We ran ωB97M-V/SMD//B3LYP-D4 on the aqueous reaction Si(NH₂)₃-NH₂ + H₃PO₄ + H₃O⁺ (Si–N cleavage, silicon nitride cluster model) (3 further explicit waters, etchant at 1 mol/L, its parts already together, associative path) (remark: this method missed its lab check) and found that its electronic energy of the first transition state (Si-O bond formation) relative to the separated reactants is -104.3 kJ/mol and its electronic energy of the second reaction intermediate (adduct) measured from the reactants at infinite separation is -151.8 kJ/mol.